Computed values

HSEsol gives orthorhombic PtRhWV [Pmmm] a lowest optical phonon frequency at Γ (imaginary shown as negative) of 119.4 cm-1.
DFT (PBEsol) predicts that orthorhombic Mg3Se2Te [Imm2] has a lowest optical phonon frequency at Γ (imaginary shown as negative) of 55.70 cm-1, an average high-frequency dielectric constant of 5.122 and a directionally averaged long-wavelength refractive index of 2.263.
r2SCAN meta-GGA gives tetragonal TiZrSi [I4/mmm] a lowest optical phonon frequency at Γ (imaginary shown as negative) of 143.0 cm-1.
DFT (PBEsol) gives monoclinic Hg5Ir2 [C2/m] a lowest optical phonon frequency at Γ (imaginary shown as negative) of 40.69 cm-1.
DFT (PBEsol) gives trigonal Ca2Au2PBi [P3m1] (pressurized to 4 GPa) a lowest optical phonon frequency at Γ (imaginary shown as negative) of 61.48 cm-1.
DFT (PBEsol) predicts that orthorhombic ordered Hf0.5Zr0.5O2 [Pmn2_1] (-1.5% uniaxial deformation along [100]) has a lowest optical phonon frequency at Γ (imaginary shown as negative) of 94.44 cm-1, an average high-frequency dielectric constant of 6.035 and a directionally averaged long-wavelength refractive index of 2.457.
DFT (PBEsol) gives rhombohedral Ga7P4Sb3 [R3m] a lowest optical phonon frequency at Γ (imaginary shown as negative) of 30.58 cm-1, a mean κ_lat (T = 300 K) of 14.10 W/mK, a basal-plane (⊥ c) lattice thermal conductivity at T = 300 K of 16.68 W/mK, a c-axis component of the lattice thermal conductivity tensor at 300 K of 8.942 W/mK and a mean κ_lat of the monoisotopic crystal at T = 300 K of 14.38 W/mK.
r2SCAN meta-GGA predicts that NaLiAu2F8 [C2/m] (+1.2% biaxial strain in the (001) plane) has a lowest optical phonon frequency at Γ (imaginary shown as negative) of -53.96 cm-1.